DFT results

| Formula | Space group | Functional | Remark | ΔH_mix relative to Ti2WCo3Ge3 (Amm2) and Ti2WCo3Al3 (Amm2) [meV atom⁻¹] |
|---|---|---|---|---|
| Ti2WCo3Al2Ge | Pm | optB88-vdW | doubtful: it includes the strain energy of another functional's geometry | -8.684 |